Simulation summary

nitrogen incorporated at one Si lattice site 4.4 Å beneath the Si-terminated (112) surface of WSi$_2$ (tetragonal), nitrogen relaxes away from the ideal site | rev-vdW-DF2 | height of N relative to the top atomic plane of the clean surface: -2.39 Å | off-site displacement of N: 2.08 Å | N–Si nearest-neighbour distance: 1.77 Å | Bader net atomic charge Q(N): -1.71 e | maximum displacement of the host atoms: 0.86 Å